Computed values

Calculations on the (11-22) surface plane of BaTa2O6 (barium metatantalate) (space group P-31m) with r²SCAN yield a surface energy of 0.72 J/m2.